Q: What does SOGGA give for the (100) surface of ScBiO3 in Pnma (8.8 Å film)?
A: The EA is 3.3 eV.